(110)-oriented tetragonal HfTa$_{2}$Mn$_{3}$ surface (P4/mmm, tetragonal), 8.6 Å film; DFT-HSE06; spin polarization near the Fermi level -52.40 %; maximum site-projected spin moment 3.672 μ_B